Q: What does ωB97X-D3(BJ) give for gaseous W(CO)4(NH3)⁺ (doublet, cation of: amminetetracarbonyltungsten)?
A: The largest C–W–N bond angle is 158 deg.

Q: What does ωB97X-D3(BJ) give for gaseous W(CO)4(NCMe)⁺ (doublet, cation of: (acetonitrile)tetracarbonyltungsten)?
A: The largest C–W–N bond angle is 163 deg.